## a-SiO₂ terminated by OH at an areal density of 4.1 nm⁻², band of the umbrella of CH3 bonded to Si (3 modes per cell) at the reacting site after the step O-H* + SiMe3(OEt) → O-SiMe3* + EtOH, simulation cell of 1.5 nm²
r²SCAN+rVV10 results
remark: such values missed their lab check in r2SCAN+rVV10; one small patch, and a learned potential made the glass; the product may have lower forms
intensity-weighted average harmonic wavenumber: 1273 1/cm
harmonic frequency with H replaced by D: 1015 1/cm